CuFeCoAu (space group Pmm2), -1.6% biaxial strain in the (001) plane
functional: DFT (PBE)
lattice constant a: 2.936 Å
cell length b: 2.977 Å
unit-cell edge length c: 6.146 Å
mass density: 11.60 g cm⁻³
nearest-neighbor distance averaged over all atoms: 2.517 Å
minimum first-shell distance around Au: 2.697 Å

strontium aluminum zirconium oxide SrAl2ZrO6 (space group I-42m, tetragonal)
functional: MACE-MPA-0 (machine-learned potential)
formation energy: -3.14 eV atom⁻¹

zirconium vanadium tungsten selenide Zr2VWSe8, free-standing 2D crystal, isotropic in-plane strain of +3.6%
functional: DFT (PBE)
remark: not the ground state; doubtful
magnetization M: 0.16 Bohr magnetons per atom

Sr2FeO2I2, sheet
functional: DFT (PBE)
magnetization M: 0.52 Bohr magnetons per atom

CdI2-type Se2Sn, under biaxial strain of -1.5% in the (0001) plane
functional: PBEsol0
computed smallest direct gap: 2.415 eV
observed: unstrained Se2Sn (CdI2 type, P-3m1): smallest direct gap = 1.97 eV (single crystal, 77 K, allowed direct transitions, optical absorption edge)

ordered WS0.5Se1.5 (space group P3m1, trigonal), [1-100] axis strained by -1.5%, remaining dimensions unchanged
functional: GFN1-xTB (tight binding)
computed E_g: 1.37 eV

In3GaBr3 (space group Pm-3m)
functional: DFT (PBE)
Poisson's ratio (Voigt–Reuss–Hill average): 0.351

In5Al2N7 (space group C2), +1.6% biaxial strain in the (001) plane
functional: rev-vdW-DF2
computed smallest direct gap: 0.456 eV

magnesium cadmium zinc oxide MgCdZn2O4 (space group Pm, monoclinic), shear strain of +1.5% between the [100] and [010] directions
functional: r2SCAN meta-GGA
average electron effective mass: 0.22 mₑ

intermetallic LaZn5 (space group P6/mmm, hexagonal), under biaxial strain of -0.8% in the (0001) plane
functional: DFT (PBEsol)
(0001) out-of-plane strain: 0.564 %

AgCuAl6 (space group P4/mmm), -0.8% biaxial strain in the (001) plane
functional: DFT-LDA
(001) out-of-plane strain: 0.768 %

LiRhPtBi (space group F-43m), at 3 GPa
functional: DFT (PBE)
computed E_g: 0.00 eV